Compound & Space group & System & Theory & Remark & Result \\
\hline
ordered CdS$_{0.4}$Se$_{0.6}$ & Cm, No. 8 & - & M11-L & - & calculated largest gap near E$_F$ 1.277 eV; calculated occupied-unoccupied gap 1.277 eV \\
La$_2$SeF$_2$Cl$_2$ & R$\bar{3}$m, No. 166 & - & rVV10 & - & formation enthalpy -3.17 eV atom⁻¹ \\
Ti2NbIn & P4/mmm & - & r2SCAN & - & average volume per atom 18.3 Å^3/atom \\
D019 SnTi$_3$ & - & $\mathrm{Au_{Sn}}$ center, substituted fraction x = 1/6 & PBEsol & - & substitution energy 0.41 eV \\
AcBr$_2$I & Cmcm, No. 63 & neutral $\mathrm{Br_{i}}$ center, pure-element reservoirs, 24-atom supercell & LDA & doubtful: it includes the strain energy of another functional's geometry & formation energy E$_f$ 0.72 eV \\
Ga2BP3 & Cm & (010) surface, 16.3 Å film & LDA & - & EA 5.12 eV \\
ordered GaSe$_{0.5}$S$_{0.5}$ & R3m, No. 160 & free-standing 2D crystal, layer count 1 & r2SCAN+D3(BJ) & - & directional harmonic mean hole mass ⟨1/m$_h$*⟩⁻¹ 3.128 mₑ \\
Ti$_4$C$_2$PSe & P$\bar{6}$m2, No. 187 & (11$\bar{2}$0) facet, 8.0 Å thin film & SOGGA & - & calculated band gap 0.00 eV \\